Computed values

Within RPBE ΔSCF on r2SCAN+rVV10 geometries, a surface Ru atom (bonded to 6 Al and 4 Ru, and to O of the adsorbate; level with the adsorbate-free surface's top heavy atom) beside intact adsorbed HCOOH on clean RuAl(110) (coverage 1.00 per nm²) (remark: its lab check passed, but had no case like this; at best metastable, as a reacted form is lower) is found to have a Ru 3d5/2 core-level shift with respect to the substrate line of -0.02 eV.